Within r2SCAN-D4//ωB97X-D3(BJ), the gas-phase dissociation LaCl3(OMe2) → LaCl3 + Me2O (remark: not checked against measurements) is found to have a bond dissociation energy at 0 K of 1.15 eV.
Within PBE0-D3(BJ)//ωB97X-D3(BJ), the splitting of a free HfCl₄(AsH₃) molecule into neutral HfCl₃(AsH₃) and Cl fragments (remark: not checked against measurements) is found to have a bond dissociation energy at 0 K of 5.06 eV.
the loss of one Ni atom from Ni(NH₂) to give NH₂ in the gas phase was studied in CCSD(T)//ωB97X-D3(BJ) (remark: not checked against measurements; spin-contaminated), where its bond dissociation energy at 0 K equals 2.88 eV.
Within B2GP-PLYP-D3(BJ)//ωB97X-D3(BJ), the gas-phase dissociation AlMe2(StBu) → AlMe(StBu) + CH3 (remark: not checked against measurements) is found to have a bond dissociation energy at 0 K of 3.39 eV.